When ZnTi6Sb2 [No. 189] is calculated with r2SCAN, the intrinsic resistivity at 300 K is 53.4 μΩ cm.
We ran PBEsol on Ag6Mg2B [No. 225] and found that its intrinsic resistivity at 300 K is 16.2 μΩ cm.
We ran PBEsol on ScTiCu [P4/nmm] and found that its intrinsic resistivity at 300 K is 51.6 μΩ cm.
We ran PBEsol on GaCoRuGe [No. 216] and found that its intrinsic resistivity at 300 K is 16.5 μΩ cm.
When ZnCaSr2 [No. 99] is calculated with PBEsol, the intrinsic resistivity at 300 K is 26.6 μΩ cm.
We ran PBEsol on RhIrScMg [No. 216] and found that its intrinsic resistivity at 300 K is 4.2 μΩ cm.
When titanium aluminide [No. 51] is calculated with PBEsol, the intrinsic resistivity at 300 K is 30.9 μΩ cm. When TiAl (phase not stated) is measured, the resistivity is 48.5 μΩ cm (fused sample).
We ran PBEsol on AlWTi [No. 63] (fixed VWAl cell) and found that its intrinsic resistivity at 300 K is 33.5 μΩ cm.
We ran PBEsol on GaBa [No. 74] and found that its intrinsic resistivity at 300 K is 77.7 μΩ cm.
When PdIr3Y4 [No. 123] is calculated with r2SCAN, the intrinsic resistivity at 300 K is 10.1 μΩ cm.
When VNb4N5 [P-6m2] is calculated with PBEsol (remark: doubtful), the intrinsic resistivity at 300 K is 32.4 μΩ cm.
When Mg5InSi [P4/mmm] is calculated with r2SCAN, the intrinsic resistivity at 300 K is 10.9 μΩ cm.